First-principles data

Task: estimate the r2SCAN+rVV10 result for a-GeSbTeSe (atomic ratio Ge:Sb:Te:Se = 27:10:29:34) (remark: a learned potential made the glass).
Answer: average Born effective charge of Ge 2.38 e, average Born effective charge of Sb 3.02 e, average Born effective charge of Se -1.77 e and average Born effective charge of Te -1.06 e